## Cs11La13N2Se6S17 in Pm
HSE06 results
computed band gap: 2.08 eV

## Hf3SnO2(AsO4)4 in Cm
HSE06 results
computed band gap: 4.85 eV